Formula & Space group & Case & Functional & Remark & Directionally averaged hole effective mass (harmonic mean) [m_0] \\
\hline
FeN₃O₃Br & P6₃mc, hexagonal & under 2 GPa pressure & vdW-DF-C09 & doubtful & 3.324 \\
KInAs & C2/m, monoclinic & at the lattice parameters of RbInAs & GGA-PBEsol & doubtful: the gap is so narrow that the bands may be inverted & 0.644 \\
disilicon dinitride oxide & Cmc2₁, orthorhombic & - & r²SCAN & - & 2.385 \\
Rb₂SnSe₂O₈ & R3̄m, rhombohedral & - & WC & - & 2.367 \\
CaN6 & Fddd & -3.6% biaxial strain in the (100) plane, other dimensions held & LMBJ & doubtful & 4.629 \\
C₂₂H₁₈O₂ & P1̄, triclinic & under 0.5 GPa pressure & rVV10 & doubtful & 3.732 \\
La₂Y₂O₄I₃Br & I4mm, tetragonal & - & optB88-vdW & doubtful & 0.741 \\
lithium trisilicate & Pbcm, orthorhombic & [100] axis strained uniaxially by -1.6% & r2SCAN+rVV10 & doubtful & 5.142 \\